DFT results

LDA gives A15 Mo₃Al a Fermi-level density of states of 0.435 states/eV per atom.
PBE predicts that layered LiTiO₂ (R-3m) (-0.8% uniaxial strain along [1-100]) has a Fermi-level density of states of 0.408 states/eV per atom, a mean Fermi speed of 4.214 10⁵ m/s, an energy relative to the unstrained structure of 0.315 meV/atom and a σ (uniaxial, tension positive) of -2.095 GPa.
PBEsol gives 4H-copper (+0.5% uniaxial strain along [11-20]) a Fermi-level density of states of 0.296 states/eV per atom, a mean Fermi speed of 10.04 10⁵ m/s, an energy relative to the unstrained structure of 0.096 meV/atom and a σ (uniaxial, tension positive) of 0.593 GPa.
PBE gives C1 Hf1 N1 Zr1 (P-6m2) a Fermi-level density of states of 0.252 states/eV per atom.
PBE predicts that In3 Sn1 (C2/m) (remark: doubtful) has a Fermi-level density of states of 0.434 states/eV per atom.
PBE predicts that Hf2 Se6 Zr1 (Immm) has a Fermi-level density of states of 0.266 states/eV per atom.
TPSS predicts that Li2In3Sn2Pb (Pmmm) has a Fermi-level density of states of 0.445 states/eV per atom.
LDA predicts that alpha-Ta2C (P-3m1) (+1.2% biaxial strain in the (0001) plane) has a Fermi-level density of states of 0.227 states/eV per atom, a mean Fermi speed of 4.165 10⁵ m/s, an energy relative to the unstrained structure of 7.133 meV/atom and an average in-plane stress (tensile positive) of 7.049 GPa.
revPBE predicts that Ni2AgSn (Fm-3m) has a Fermi-level density of states of 0.584 states/eV per atom and a mean Fermi speed of 6.063 10⁵ m/s.
PBE gives O6 Pb2 Ru1 Zr1 (P4/mmm) a Fermi-level density of states of 0.321 states/eV per atom and a spin polarisation near the Fermi level of -59.70 %.
PBEsol gives Ge1 Si1 Ta1 (I4mm) (+1% uniaxial strain along [110]) a Fermi-level density of states of 0.279 states/eV per atom, a mean Fermi speed of 7.797 10⁵ m/s, an energy relative to the unstrained structure of 1.827 meV/atom and a σ (uniaxial, tension positive) of 3.747 GPa.
RPBE gives Ag1 Al1 (Pmmn) (-1.2% biaxial strain in the (010) plane) a Fermi-level density of states of 0.245 states/eV per atom and an average in-plane stress (tensile positive) of -1.232 GPa.